DFT results

Within r2SCAN+D3(BJ)-ATM, the (010) surface of Bi2SSe2 (space group Pnma) (6.1 Å film) is found to have a computed lowest direct bandgap of 1.694 eV.

Within HSE06, the (100) Cs₂PdS₂ surface (space group Cmc2₁, #36) (thickness t = 3.7 Å) is found to have a computed lowest direct bandgap of 1.692 eV.

the (010) BaAgSbSe₃ surface (space group P2₁/m, #11) (thickness t = 10.6 Å) was studied in BLYP, where its computed lowest direct bandgap equals 1.042 eV.

HfTi₂SiO₈ (space group Cmm2, #35) was studied in GW (G0W0@PBE), where its computed lowest direct bandgap equals 3.439 eV.

the (112̄0) CsClF₆ surface (space group R3̄, #148) (thickness t = 3.9 Å) was studied in PBEsol, where its computed lowest direct bandgap equals 3.041 eV.

the (100) GaAlNAs surface (space group Pmn2₁, #31) (thickness t = 6.9 Å) was studied in HISS, where its computed lowest direct bandgap equals 2.613 eV.

Within LDA, the (010) Pb₄Cd₂S₃Se₃ surface (space group C2/m, #12) (thickness t = 18.5 Å) is found to have a computed lowest direct bandgap of 0.531 eV.

the (010) CdZn₂O₃ surface (space group Cc, #9) (thickness t = 15.1 Å) was studied in HISS, where its computed lowest direct bandgap equals 2.721 eV.

Within HISS, Lu₂TlF₇ (space group Cmmm, #65) is found to have a computed lowest direct bandgap of 7.354 eV.

Within TM, LaSeO₃F (space group P1̄, #2) is found to have a computed lowest direct bandgap of 4.355 eV.

the (112̄0) FrLuSe₂ surface (space group R3̄m, #166) (thickness t = 10.3 Å) was studied in HSE12s, where its computed lowest direct bandgap equals 2.521 eV.

Within r2SCAN, the (001) surface of Ti2GeO6 (space group P42/mnm) (4.4 Å film) is found to have a computed lowest direct bandgap of 1.677 eV.

The (101) surface of Sr3Ga2O6 (space group I4/mmm) (3.8 Å film) was studied in HSE06, where its computed lowest direct bandgap equals 3.578 eV.

The (100) surface of Cd2Zn3S4Se (space group Imm2) (3.9 Å film) was studied in PBEsol, where its computed lowest direct bandgap equals 2.280 eV.

Within HSEsol, the (100) InAl₅As₆ surface (space group C2, #5) (thickness t = 12.2 Å) is found to have a computed lowest direct bandgap of 1.693 eV.

the (112̄0) PdAs₂O₆ surface (space group P3̄1m, #162) (thickness t = 4.9 Å) was studied in r2SCAN, where its computed lowest direct bandgap equals 1.985 eV.